Computed values

crystal  space group  system  theory  work function [eV]
Nb2CN  Imm2  (100) surface, 4.5 Å film  PBE  3.93
ScAg  -  (110) film, about 10 Å thick, with Zn for the outermost Sc  RPBE  3.88